crystal	system	method	remark	result
α-cristobalite SiO2(101) with 4.9 single silanols per nm²	reaction O-AlMeCl* + H → O-AlMe* + HCl (ligand's removal by a hydrogen atom; following O-H* + AlMe2Cl → O-AlMeCl* + CH4; the grafted Al is bonded to one O and one OH of the surface), 1.63 nm² cell	HSE06-D3(BJ)//r2SCAN+rVV10	not checked against measurements; no other adsorption site was searched	adsorption energy before reaction (negative if bound) -0.04 eV
NH2/NH-terminated β-Si3N4(0001) (6.0 and 6.0 nm⁻², respectively)	reaction N-H* + ScCp3 → N-Sc(C5H5)2* + CpH (first ligand exchange), 1.50 nm² supercell	RPBE//r2SCAN+rVV10	not checked against measurements; a ligand has slipped in that state	adsorption energy before reaction (negative if bound) 0.96 eV
Si0.5Ge0.5(100)-(2×1), with one H on each dimer atom	etch step (*Ge)(*Si)(*SiH)GeH + HF(g) → (*Ge)(*SiH)GeHF + *SiH (HF breaking the Ge-Si back bond), at the Ge that starts bonded to H at 1.54, Si at 2.40, Si at 2.46 and Ge at 2.44 Å, whose 2.40 Å bond breaks, 1.22 nm² cell	r2SCAN+rVV10	not checked against measurements; one random arrangement of the alloy	adsorption energy before reaction (negative if bound) -0.24 eV; reaction energy (from the separated reactants to the product) 0.24 eV
H/Si(110) surface, H-covered everywhere but the reaction site	reaction SiH3Cl(g) → SiH3* + Cl* (dissociative adsorption) at two top atoms that face each other across a trough (bare Si and bare Si), 1.25 nm² surface cell	HSE06-D3(BJ)//r2SCAN+rVV10	not checked against measurements	adsorption energy before reaction (negative if bound) -0.37 eV; reaction energy (from the separated reactants to the product) -2.53 eV
H/Ge(110) surface, H-covered everywhere but the reaction site	reaction SiF4(g) → SiF3* + F* (dissociative adsorption) at two bonded surface atoms (bare Ge and bare Ge), 1.36 nm² surface cell	HSE06-D3(BJ)//r2SCAN+rVV10 with a ωB97M-V cluster correction	not checked against measurements	adsorption energy before reaction (negative if bound) -0.28 eV; reaction energy (from the separated reactants to the product) -0.61 eV
amorphous HfO2 surface with 6.7 OH groups per square nanometer	reaction O-AlMeCl* + H2O → O-AlCl(OH)* + CH4 (co-reactant's ligand exchange; following O-H* + AlMe2Cl → O-AlMeCl* + CH4; the grafted Al is bonded to one O and one OH of the surface), 1.19 nm² supercell	r2SCAN+rVV10	not checked against measurements; one patch of a glass that a learned potential made	adsorption energy before reaction (negative if bound) -0.84 eV; reaction energy (from the separated reactants to the separated products) -1.85 eV; reaction energy (from the separated reactants to the adsorbed products, before desorption) -2.15 eV; desorption energy of the gaseous product 0.30 eV
hydroxylated α-Al2O3(0001), with 15.3 bridging OH per nm²	reaction Ni(CO)4 → Ni(CO)3* + CO (neutral ligand's displacement), 1.37 nm² cell	rev-vdW-DF2//r2SCAN+rVV10	not checked against measurements	adsorption energy before reaction (negative if bound) -0.37 eV; reaction energy (from the separated reactants to the separated products) 0.40 eV; reaction energy (from the separated reactants to the adsorbed products, before desorption) 0.35 eV; desorption energy of the gaseous product 0.05 eV